Task: estimate the rSCAN result for portlandite (CaH2O2) (-0.75% biaxial strain in the (0001) plane).
Answer: average electron effective mass 0.49 m0

Task: estimate the PBE+D3(BJ) result for Mo2S3Se (No. 8) (remark: doubtful).
Answer: average electron effective mass 0.61 m0

Task: estimate the SCAN result for β-tin nitride.
Answer: average electron effective mass 0.10 m0

Q: What does MS2 give for Mg3SeTe2 (No. 156)?
A: The average electron effective mass is 0.23 m0.

Q: What does PBEsol give for NbO10TaV2 (No. 6)?
A: The average electron effective mass is 1.29 m0.

Task: estimate the AM05 result for AlAs6Ga5 (No. 115) (at 6 GPa).
Answer: average electron effective mass 0.07 m0

Q: What does LDA give for AlN4Y3 (No. 156) (on the lattice of In3AlN4)?
A: The average electron effective mass is 0.36 m0.

Q: What does PBE give for BaTiO3 (Amm2)?
A: The average electron effective mass is 0.74 m0.
Experimentally, BaTiO3 (P4mm) has an electron mass of 6.5 m_e (n-type).

Task: estimate the optB88-vdW result for antifluorite sodium oxide.
Answer: average electron effective mass 0.33 m0

Task: estimate the LAK result for GeO8Si2Ti (No. 2) (at 12 GPa) (remark: doubtful).
Answer: average electron effective mass 2.56 m0

Task: estimate the LDA result for alpha-Ga4GeO8 (+6.75% shear strain between [010] and [001]).
Answer: average electron effective mass 0.26 m0

Q: What does MS2 give for Pb4SSe2Te (No. 6) (remark: doubtful: the gap is so narrow that the bands may be inverted)?
A: The average electron effective mass is 0.21 m0.

Task: estimate the LDA result for HfPtS4 (P2/m).
Answer: average electron effective mass 0.43 m0

Task: estimate the PBEsol result for NaInTe2 (I4/mcm) (at 2 GPa).
Answer: average electron effective mass 0.19 m0

Task: estimate the LDA result for InO4ScZn (No. 160) (at 4 GPa).
Answer: average electron effective mass 0.27 m0

Task: estimate the PBEsol result for Al3Ga5N8 (No. 8) (-0.75% uniaxial strain along [001]).
Answer: average electron effective mass 0.23 m0

Task: estimate the r2SCAN result for rutile titanium dioxide (+3% shear strain between [001] and [100]) (remark: doubtful).
Answer: average electron effective mass 0.87 m0
Experimentally, unstrained TiO2 (anatase, I41/amd) has an electron mass of 1 m_e (smallest effective mass, slightly oxygen-deficient).

Task: estimate the PBEsol result for germanium carbide (GeC) (No. 156) (-4.5% biaxial strain in the (0001) plane, other dimensions held).
Answer: average electron effective mass 0.65 m0

Q: What does PBE give for Ge2NiPtZr2 (No. 115) (on the lattice of Ti2PtNiGe2)?
A: The average electron effective mass is 0.74 m0.

Q: What does rev-vdW-DF2 give for IIn2P (No. 187) (at 1 GPa) (remark: doubtful)?
A: The average electron effective mass is 1.44 m0.

Task: estimate the PBE result for GeSi (No. 8) (-0.8% uniaxial strain along [010]).
Answer: average electron effective mass 0.27 m0

Q: What does r2SCAN give for Ca3Mn2O7 (No. 63) (-3.6% uniaxial strain along [001])?
A: The average electron effective mass is 0.59 m0.

Q: What does PBEsol give for MgO6Zn5 (No. 146) (+1% biaxial strain in the (0001) plane)?
A: The average electron effective mass is 0.18 m0.

Q: What does PBEsol give for Sc3InAl2N6 (C2) (-3% uniaxial strain along [001])?
A: The average electron effective mass is 0.45 m0.